DFT results

Within r2SCAN+D3(BJ), a freestanding sheet of Hf₂NbSnS₈ in P2/m (1 layer) is found to have a work function φ of 5.6 eV.

The (100) surface of Ca4Zn3In in I4/mmm (5.2 Å film) was studied in r2SCAN+D3(BJ)-ATM, where its surface energy γ equals 0.8 J/m².

Within optB88-vdW, Cd(Ca) in inverse perovskite Ca₃TlN (1 in 24) (remark: doubtful) is found to have a density of states N(E) averaged over approximately EF ± 0.4 eV of 0.669 states/eV per atom.

Within SOGGA11, Sc2AsPO6 in R3m is found to have an elastic stiffness constant C44 of 5.73 GPa, a Γ-point frequency of the computational cell's topmost phonon branch of 825.6 cm-1, a ΔE_mix vs. R3m ScAsO₃ and R3m ScPO₃ of 4.293 meV atom⁻¹, a Poisson's ratio (Hill) of 0.387, a polycrystalline longitudinal elastic wave velocity vl of 5.429 km s⁻¹ and a transverse elastic wave velocity in the polycrystal of 2.332 km s⁻¹.

Neutral Oᵢ in Zr₄CO in Pnc2 (24-atom cell) was studied in PBEsol, where its density of states N(E) averaged over approximately EF ± 0.4 eV equals 0.656 states/eV per atom.

The (101) surface of TaNb4Mn5 in P4/mmm (11.9 Å film) was studied in WC (remark: doubtful: it includes the strain energy of another functional's geometry), where its surface energy γ equals 3.6 J/m².

BeCd₃Se₄ in P4̄3m was studied in HSE06, where its formation enthalpy equals -0.8 eV per atom.

Within r2SCAN-L, a neutral N vacancy in Zr6CN in P-31c (32-atom cell, from the pure elements) (remark: doubtful: it includes the strain energy of another functional's geometry) is found to have a formation energy of 4.1 eV.